First-principles data

With r²SCAN+rVV10 on rescaled r²SCAN geometries, we obtain for one B atom captured by the Nb monovacancy in Nb$_{4}$N$_{3}$ (No. 139) (energetically preferred Nb site, 5 Nb in the coordination shell of B) (remark: not checked against measurements; a site further from the vacancy may bind it more) a vacancy trapping energy of interstitial boron neglecting zero-point energy (positive when trapping is favorable) of 0.12 eV and a B–vacancy binding energy (relative to interstitial B, positive for attraction, with r2SCAN ZPE correction) of 0.14 eV.
With RPBE on rescaled r²SCAN geometries, we obtain for one B atom captured by the N monovacancy in zirconium nitride (No. 225) (B in 6-fold Zr coordination) (remark: not checked against measurements) a vacancy trapping energy of interstitial boron neglecting zero-point energy (positive when trapping is favorable) of 4.31 eV and a B–vacancy binding energy (relative to interstitial B, positive for attraction, with r2SCAN ZPE correction) of 4.32 eV.